Calculated properties

HSE06 hybrid DFT gives Co2Pt3Ni4 in #12 (remark: doubtful: it includes the strain energy of another functional's geometry) a ΔHf of -0.3 eV/atom.